DFT-r2SCAN predicts that platinum replacing calcium (Pt(Ca)) in Ti₂CaO₄ (Cmcm) (1 in 6) has a ΔE_sub of 5.5 eV.